| Crystal | Symmetry | Case | Theory | Remark | Result |
|---|---|---|---|---|---|
| tetragonal P4Zn | P41212, no. 92 | substitutional Se impurity at the P site (Se_{P}), site 8b at 0.01 0.9 0.13 | r2SCAN with HSE06 band edges | further charges may be stable | 0–0 transition energy for hole capture starting from charge state -1 1.05 eV; E_rel (h⁺ capture at q = -1) 0.40 eV; mean phonon energy of the q → q + 1 hole-capture transition with q = -1 23 meV; lower limit of the Huang-Rhys parameter for hole capture at q = -1 16.9; classical hole capture barrier (q = -1) 0.27 eV; luminescence peak if a centre of charge -1 captures a hole radiatively 0.65 eV |
| rhombohedral CuLuO2(01-15) slab | R-3m, no. 166 | a half-occupied layer of Cu termination above LuO2, from the bulk band edges | r2SCAN meta-GGA | - | VBM depth below vacuum 4.59 eV |
| SrWO4 | P4/nbm | interstitial Sr | r2SCAN with HSE06 band edges | further charges may be stable | 0–0 transition energy for hole capture starting from charge state +1 3.63 eV; E_rel (h⁺ capture at q = +1) 0.91 eV; mean phonon energy of the q → q + 1 hole-capture transition with q = +1 84 meV; lower limit of the Huang-Rhys parameter for hole capture at q = +1 10.8; classical hole capture barrier (q = +1) 2.03 eV; luminescence peak if a centre of charge +1 captures a hole radiatively 2.72 eV |
| rhombohedral Ba3O8P2(01-15) slab | R-3m, no. 166 | 3 O termination above O, from the bulk band edges | r2SCAN meta-GGA | - | VBM depth below vacuum 6.41 eV |